Simulation summary

Calculations on tetragonal Cd1 Te2 Zn1 (I-42d) with HSE06 with spin-orbit coupling yield an offset of the lowest direct bandgap above the fundamental bandgap (HSE06 hybrid functional with spin–orbit interaction) of 0.00 eV and a spin–orbit lowering of the HSE06 gap E_g of 0.30 eV.